First-principles data

Ta4Co3Ir3Al6 intermetallic (space group Fmm2)
functional: DFT (r2SCAN)
magnetic moment per atom: 0.31 Bohr magnetons per atom

Ni5Al (space group P-62m), (10-10) surface, 7.4 Å film
functional: DFT (PBEsol)
magnetic moment per atom: 0.28 Bohr magnetons per atom

double perovskite CoMnO6Y2
functional: DFT (PBEsol)
magnetic moment per atom: 0.60 Bohr magnetons per atom

Co3Al4 intermetallic (space group R3m), (11-20) face, 5.4 Å slab
functional: hybrid DFT (HSE06)
magnetic moment per atom: 0.74 Bohr magnetons per atom

tetragonal Fe2B (space group I4/mcm)
functional: DFT (PBEsol)
magnetic moment per atom: 1.12 Bohr magnetons per atom
observed: saturation moment per atom 1.28 μB (Al2Cu type, bulk magnetic measurements)

TiFeCoGa intermetallic (space group F-43m), (110) face, 8.1 Å slab
functional: DFT (PBEsol)
magnetic moment per atom: 0.18 Bohr magnetons per atom

WFePt2 intermetallic (space group I4/mmm)
functional: hybrid DFT (HSE06)
magnetic moment per atom: 0.51 Bohr magnetons per atom

Gd2OS2 (space group P2_1/c), (110) face, 10.6 Å slab
functional: HISS
magnetic moment per atom: 2.80 Bohr magnetons per atom